First-principles data

Crystal  Space group  System  Method  Result
Si₅C₄Ge  No. 8  sheared by +2.25% between the [100] and [010] axes  DFT (PBE)  mean nearest-neighbour distance 1.854 Å; shortest C–neighbor distance in the first coordination shell 1.591 Å; longest C bond length in the first coordination shell 2.021 Å
In₄As₃P  No. 215  under biaxial strain of +2.4% in the (001) plane, other dimensions fixed  DFT (PBE)  mean nearest-neighbour distance 2.675 Å; shortest As–neighbor distance in the first coordination shell 2.713 Å; longest As bond length in the first coordination shell 2.715 Å
GeSi₂C₂Sn  No. 156  +1.6% axial strain along [112̄0] at fixed cross-section  DFT (PBEsol)  mean nearest-neighbour distance 2.042 Å; shortest C–neighbor distance in the first coordination shell 1.867 Å; longest C bond length in the first coordination shell 2.177 Å
Y2Si2O7  P21/m  +2% uniaxial strain along [100], other dimensions held  DFT (PBEsol)  mean nearest-neighbour distance 1.734 Å; shortest O–neighbor distance in the first coordination shell 1.619 Å; longest O bond length in the first coordination shell 1.694 Å